Calculations on the (0001) facet of trigonal PbTiTeO₆ [P3̄1c, trigonal] with r²SCAN yield an ionization potential of 6.0 eV.

With r²SCAN, we obtain for triclinic Na₂LiVO₄ [P1̄, triclinic] a magnetic moment of 0.0 μB/atom.